{"formula": "CoRu3Si8", "sg": "Pm-3m, #221", "xc": "PBE", "remark": "doubtful: it includes the strain energy of another functional's geometry", "CoSi2–RuSi2 mixing energy (Fm-3m endmembers as reference) [meV/atom]": -9.376}